DFT results

## YCuOS [P4/nmm]
DFT (r2SCAN) results
static dielectric constant κ: 20.9